compound, space group, case, method, computed band gap [eV], experiment
tetragonal YScN2, "P4/mmm, #123", -, HSE06, 1.0, -
galena (lead monosulfide), -, -0.75% uniaxial strain along [001], GW (G₀W₀@PBE), 0.6, unstrained PbS (Fm-3m): band gap 0.4 eV (bulk)
orthorhombic In3GaPSb2As, "Pmm2, #25", -, r2SCAN, 0.0, -
GaAl3P2As2, Pm, "+2% biaxial strain in the (001) plane, other dimensions held", PBE, 1.4, -
LiGaGe, P63mc, -, PBE, 0.0, -
wurtzite boron monophosphide, -, -0.5% biaxial strain in the (0001) plane, RPBE, 1.0, "unstrained BP (zinc blende, F-43m): band gap 2.0 eV"
ScAlZrO5, Amm2, at 6 GPa, HSE06, 6.0, -
YScAl2O6, P-3m1, -, PBEsol, 3.9, -
CePtIn, P-62m, +0.5% biaxial strain in the (0001) plane, SCAN, 0.0, "unstrained CePtIn (P-62m): band gap 0 eV (a metal, no gap)"
rhombohedral NaPt2S3, "R-3m, #166", -, r2SCAN, 1.2, -
rhombohedral In2GaAlP4, "R3m, #160", on the lattice of In2GaAlAs4, LDA, 0.3, "unstrained Al0.25Ga0.25In0.5P (alloy, F-43m): band gap 2.25 eV (disordered alloy, at direct-indirect crossover composition)"
trigonal Nb2Pt3SSe9, "P3m1, #156", on the lattice of V2Pt3SSe9, optB88-vdW, 0.0, -
orthorhombic Ti3Cu2Al, "Pmmn, #59", +2.4% uniaxial strain along [010], PBE, 0.0, -
orthorhombic Ru3PtPdNi, "Pmm2, #25", -, rSCAN, 0.0, -
trigonal Al2PAs, "P3m1, #156", -, HSE03, 2.2, -
GeSc2Te4, -, sheet, HSE06, 1.5, -
tetragonal yttrium orthotantalate (YTaO4), "P-4m2, #115", at 2.5 GPa, LDA, 2.2, YTaO4 (phase not stated) at ambient pressure: optical gap 5.0 eV (luminescence excitation spectrum)
monoclinic Tl6AsSbO6, "Cm, #8", at 2 GPa, HSE06@PBE, 1.9, -
monoclinic YIn2Al2N5, "Cm, #8", +2% uniaxial strain along [010], RPBE, 1.4, -
monoclinic Hf2TiS6, "C2/m, #12", -, PBE, 0.5, -
rhombohedral ScInN2, "R-3m, #166", -1.5% uniaxial strain along [0001], optB88-vdW, 1.9, -
hexagonal InGaSe2, "P63mc, #186", -, GW (G₀W₀@PBE), 1.2, -
trigonal Zn2SeS, "P3m1, #156", -2% uniaxial strain along [11-20], HSE06, 2.6, -
rhombohedral Sc3Ga3WO12, "R3, #146", on the lattice of In3Ga3WO12, revTPSS, 3.3, -